Au9HgSn2 (C2), +2% biaxial strain in the (001) plane by r²SCAN → volume 19.1 Å³ per atom
stage-1 RbC₈ by LDA (remark: doubtful) → density of states within about 0.4 eV of the Fermi level 0.189 states/eV per atom
WVS₄ (P6̄m2) by r²SCAN (remark: doubtful: it includes the strain energy of another functional's geometry) → formation energy -0.99 eV per atom
Sr3ReH7 (P63/mmc), -1.5% uniaxial strain along [0001] by PBEsol (remark: doubtful) → hole mass (harmonic mean over directions) 2.168 m_e